Computed values

When a Zr atom occupying a Si lattice site in β-silicon nitride in P63/m (charge state 0, defect concentration 1×10²⁰ cm⁻³, orientational average) is calculated with PBEsol (partly with r2SCAN force constants) + T-matrix and Boltzmann transport (remark: the same calculation in r2SCAN missed its lab check; may not be converged in the phonon mesh; this method makes the pure crystal's conductivity far too high; a defect's relative effect may be much too large), the lattice thermal conductivity reduction at room temperature is 65 %.
We ran r2SCAN+rVV10 on antipolar HfO2, orthorhombic, SG 61 (Pbca) (epitaxially strained to the (111) plane of the polar phase at +2% biaxial strain, in its own lowest-energy orientation) (remark: not checked against measurements) and found that its pseudocubic short-axis length is 5.046 angstrom, its intermediate pseudocubic lattice parameter is 5.085 angstrom and its longest pseudocubic lattice parameter is 5.266 angstrom.
We ran r2SCAN on W on Ga's site in InGaZnO4 in P2/m (with its cations ordered, net spin 0 μB at charge +3 and 1 μB at charge +2) (remark: such values missed their lab check) and found that its ΔE_rel at q = +3, initial geometry q = +2 is 0.95 eV, its Huang–Rhys factor S for relaxation in charge state +3 from the geometry of charge state +2 is 24, its accepting-mode phonon energy ħΩ for charge state +3, along the +3/+2 configuration coordinate is 34 meV and its accepting-mode phonon energy ħΩ for charge state +2, along the +3/+2 configuration coordinate is 32 meV.
When a Ta interstitial in diamond cubic silicon in Fd-3m (charge 0, spin 1/2, about C3v symmetry, nucleus: Si with 4 Si at 2.32 to 2.48 Å and 1 Ta at 2.46 Å, 2.46 Å from the atom with the most spin, mean of 3 alike) is calculated with HSE06 (remark: sensitive to the k-mesh; the isotropic part lacks core polarization), the weakest principal silicon-29 hyperfine coupling is 5.87 MHz, the intermediate-magnitude principal value of the ²⁹Si hyperfine tensor is 6.66 MHz and the silicon-29 hyperfine interaction along the principal axis of strongest coupling is 7.20 MHz.
We ran r2SCAN+rVV10 on the reaction Zr* + F* + HBr(g) → ZrBr* + HF(g) at a top Zr atom (originally bonded to 6 F) on β-ZrF4(-111) (1.80 nm² cell) (remark: not checked against measurements) and found that its ligand-uptake reaction energy is 0.27 eV.
We ran r2SCAN+rVV10 on an O atom (in Cl2MoO; bonded to Mo, and to Ru of the surface) of the adsorbed product of the step MoO2Cl2 → MoOCl2* + O* on bare (0001)-oriented ruthenium surface (adsorbed at an areal density of 0.99/nm²) (remark: the product may have lower forms) and found that its internuclear distance of the oxygen-molybdenum bond is 1.76 angstrom, its O(adsorbate)-Ru(surface) bond distance is 2.10 angstrom and its height above the topmost non-hydrogen atom of the adsorbate-free surface is 2.1 angstrom.
When Se on O's site in alpha-quartz SiO2 in P3221 is calculated with HSE06, the Se–O nearest-neighbour bond length for charge +2 is 1.90 angstrom, the displacement of Se from the lattice site in charge state +2 is 1.10 angstrom, the Se–Si nearest-neighbour bond length for charge +1 is 2.28 angstrom, the displacement of Se from the lattice site in charge state +1 is 0.76 angstrom, the Se–Si nearest-neighbour bond length for charge 0 is 2.18 angstrom and the displacement of Se from the lattice site in charge state 0 is 0.74 angstrom.
When the step SiCl* + H* → HCl* + Si* on the (321) facet of Mo is calculated with rev-vdW-DF2 (remark: not checked against measurements), the surface reaction energy ΔE, each adsorbate in its own cell is 1.38 eV.